We ran r²SCAN+rVV10 on the etch step (*N)3Si(NH2) + HF(g) + NH3(g) → (*N)3SiF + NH3(g) + NH3(g) (HF replacing NH2, with NH3 as the proton's relay) on amorphous Si₃N₄ with NH₂ and NH surface densities of 4.3 and 4.3 nm⁻² (Si center with Si-N distances of 1.72, 1.75, 1.77 and 1.77 Å before reaction, 1.72 Å bond cleaved, 1.16 nm² simulation cell) (remark: not checked against measurements; a lower adsorbed state, with the proton already passed, may exist; a proton is already shared or passed in the adsorbed state; one patch of a glass that a learned potential made; one site of one small amorphous model; the surface is metastable, as it has a lower form) and found that its co-adsorption energy of both molecules before reaction (negative if bound) is -1.56 eV.
We ran HSE06-D3(BJ)//r²SCAN+rVV10 with a ωB97M-V cluster correction on the etch step (*Ge)(*GeH)2GeF + HF(g) + H2O(g) → (*Ge)(*GeH)GeF2 + *GeH2 + H2O(g) (HF breaking the Ge-Ge chain bond, with H2O as the proton's relay) on H-terminated Ge(110) (one H per surface Ge atom) (1.36 nm² supercell) (remark: not checked against measurements) and found that its co-adsorption energy of both molecules before reaction (negative if bound) is -0.88 eV, its reaction energy (from the separated reactants to the separated products) is 0.48 eV, its reaction energy (from the separated reactants to the adsorbed products, before desorption) is 0.20 eV and its desorption energy of the gaseous product is 0.28 eV.
When the etch step (*O)Si(OH)3 + H2O(g) + NH3(g) → *OH + NH3(g) + Si(OH)4(g) (H2O breaking the last Si-O back bond, with NH3 as the proton's relay; once the site has reacted with 1 H2O) on hydroxylated α-quartz SiO₂(0001) (9.7 geminal silanols/nm²) (1.44 nm² supercell) is calculated with HSE06-D3(BJ)//r²SCAN+rVV10 (remark: not checked against measurements), the co-adsorption energy of both molecules before reaction (negative if bound) is -1.27 eV.
When the etch step (*Si)2(*SiH)Si(OH) + H2O(g) + H2O(g) → (*Si)(*SiH)Si(OH)2 + *SiH + H2O(g) (H2O breaking the Si-Si back bond, with a second H2O as the proton's relay) on (2×1)-reconstructed Si(100) carrying one H on every dimer atom (surface unit cell of 1.18 nm²) is calculated with r²SCAN+rVV10 (remark: not checked against measurements), the co-adsorption energy of both molecules before reaction (negative if bound) is -0.97 eV, the reaction energy (from the separated reactants to the separated products) is -0.38 eV, the reaction energy (from the separated reactants to the separated products, at the best site found) is -0.43 eV, the reaction energy (from the separated reactants to the adsorbed products, before desorption) is -0.79 eV and the desorption energy of the gaseous product is 0.42 eV.